Crystal & Symmetry & Theory & Remark & Conduction-band effective mass [mₑ] \\
\hline
BeCdSn2As4 & I-42m & r2SCAN & doubtful & 0.04 \\